[RPBE-D3//r2SCAN+rVV10] N2H4 adsorbate on the (101) surface of α-cristobalite SiO2 bearing 2.4 Me3SiO– and 2.4 OH groups per nm², undissociated, 0.61 molecules/nm² (remark: not checked against measurements; one of several forms of this termination): E_ads (negative for stable adsorption) = -0.80 eV
[HSE06-D3//r2SCAN+rVV10] HNEtMe adsorbed on amorphous HfO2 with 6.7 OH per nm², undissociated, 0.84 molecules/nm² (remark: not checked against measurements; one small patch, and a learned potential made the glass): E_ads (negative for stable adsorption) = -1.41 eV
[ωB97M-V//r2SCAN+rVV10] 1,2,4-triazole adsorbed on Si(100)-(2×1), with one H on each dimer atom, undissociated, 0.85 molecules/nm² (remark: not checked against measurements): E_ads (negative for stable adsorption) = -0.34 eV
[r2SCAN+rVV10] SiH(NMe2)3 adsorbed on bare Ru(0001), undissociated, 0.99 molecules/nm² (remark: this method missed its lab check; at best metastable, as a reacted form is lower in r2SCAN+rVV10): E_ads (negative for stable adsorption) = -2.13 eV
[ωB97M-V//r2SCAN+rVV10] iPrOH adsorbed on amorphous Si3N4 with 4.3 NH2 and 4.3 NH per nm², undissociated, 0.86 molecules/nm² (remark: not checked against measurements; one small patch, and a learned potential made the glass; the surface is metastable, as it has a lower form): E_ads (negative for stable adsorption) = -0.88 eV
[r2SCAN+rVV10 in VASP] PH3 adsorbed on GaN(0001) with NH2 on 3/4 of the top Ga atoms and NH3 on the remaining 1/4, undissociated, 0.95 molecules/nm² (remark: not checked against measurements; the slab has an unscreened polarization field): E_ads (negative for stable adsorption) = -0.23 eV
[RPBE//rev-vdW-DF2] Si2H6 adsorbed on Mo(110) with an O precoverage of 8.0 nm⁻², periodic surface cell of 1.12 square nanometres (remark: the same calculation in rev-vdW-DF2 missed its lab check on clean surfaces; the layer rearranges into a higher form than its reference, and a lower one may exist; an adsorbate has partly split; an adsorbed state may be short-lived; it may split as it lands): adsorption energy (negative values indicate binding) = -1.06 eV
[ωB97M-V//r2SCAN+rVV10] 2,2,6,6-tetramethyl-3,5-heptanedione (enol) adsorbed on amorphous Al2O3 with 7.2 OH per nm², undissociated, 0.45 molecules/nm² (remark: not checked against measurements; one small patch, and a learned potential made the glass; the surface is metastable, as it has a lower form): E_ads (negative for stable adsorption) = -1.60 eV